crystal; space group; theory; computed bandgap [eV]
Fe2PdPtNi4; Pmm2; PBEsol; 0.00
PtNiSi2; Pmc21; r²SCAN+rVV10; 0.00